Computed values

optB88-vdW//r2SCAN+rVV10 gives a full inhibitor layer of 1-hexyne (bound by BuCCH + H* → C6H11*) on OH-terminated amorphous Al2O3 (7.2 OH nm⁻²) (A = 1.11 nm², θ = 3.6 molecules nm⁻²) (remark: r2SCAN+rVV10 missed its lab check on layers' densities and losses; one patch of a glass that a learned potential made; sensitive to the site; the slab has a lower form; this layer may not form) a mean ΔE_rxn per molecule of -2.01 eV and a reaction energy of re-inserting the least stable molecule into the layer of -1.91 eV.